Computed values

HSE06 hybrid DFT gives Hf₂In₂C (space group #166) a theoretical bandgap of 0.00 eV.

BEEF-vdW predicts that Cr₃Sn (space group #223) (on the lattice of Cr3Al) has a net magnetization of 0.00 μB/atom.

r2SCAN meta-GGA gives Ca₃Y₃As₂PS₃ (space group #8) (remark: doubtful) a CBM effective mass of 0.31 m0.

rev-vdW-DF2 predicts that NbW3S3Se5 (space group P3m1) (-2% biaxial strain in the (0001) plane) has an electronic DOS in a window of about ±0.4 eV centered on the Fermi energy of 0.293 states/eV per atom, a strain energy of 12.45 meV per atom and an average in-plane stress (tensile positive) of -5.029 GPa.

PET-MAD-S 1.6 (machine-learned potential) predicts that RuIr₃O₈ (space group #71) (-1% biaxial strain in the (100) plane) has a volume per atom of 10.4 A^3/atom.

SCAN+rVV10 predicts that UAgSn (space group P63/mmc) has an E_form of -0.01 eV/atom.

DFT (PBEsol) gives Lu₃TiO (space group #123) (on the lattice of Gd3TiO) a spin polarisation in the vicinity of the Fermi level of 2.18 %.

SOGGA predicts that SmSF (space group #166) has a net magnetization of 1.67 μB/atom.